Calculated properties

crystal & case & method & result \\
\hline
[Cu(NH3)(H2O)5]³⁺ in aqueous solution & octahedral triplet, two unpaired electrons & ωB97M-V/SMD//B3LYP-D4 with no outer waters & highest occupied orbital eigenvalue ε_H -12.530 eV; orbital energy of the possibly diffuse LUMO -3.921 eV; implicit-solvent free energy of solvation -1995.1 kJ/mol; dipole moment (origin at the center of mass) 3.76 D \\
[Ga(C6H19N4)(OH)(H2O)2]³⁺ in aqueous solution & octahedral, singlet, ligand bound by 3 amine N, protonated at amine N; ligand, in any protonation state: triethylenetetramine & ωB97M-V/SMD//B3LYP-D4 with no outer waters & highest occupied orbital eigenvalue ε_H -10.825 eV; orbital energy of the possibly diffuse LUMO 0.394 eV; implicit-solvent free energy of solvation -1656.9 kJ/mol; dipole moment (origin at the center of mass) 5.95 D \\
aqueous [Pb(C2H4NO2)(OH)(H2O)] & distorted seesaw, singlet, ligand bound by 1 amine N and 1 carboxyl O; ligand, in any protonation state: glycinate & ωB97M-V/SMD//B3LYP-D4 with no outer waters & highest occupied orbital eigenvalue ε_H -9.529 eV; orbital energy of the possibly diffuse LUMO 0.782 eV; implicit-solvent free energy of solvation -188.3 kJ/mol; μ 15.29 D \\
aqueous-phase [Mo(C2O4)(OH)2(H2O)2] & distorted octahedral, triplet, ligand bound by 2 carboxyl O; ligand, in any protonation state: oxalate & ωB97M-V/SMD//B3LYP-D4 with no outer waters & highest occupied orbital eigenvalue ε_H -8.892 eV; orbital energy of the possibly diffuse LUMO -0.217 eV; implicit-solvent free energy of solvation -279.8 kJ/mol; μ 24.96 D \\